First-principles data

Within DFT-PBEsol, CsUO3Cl in P21/m is found to have a theoretical VBM–CBM gap of 1.82 eV.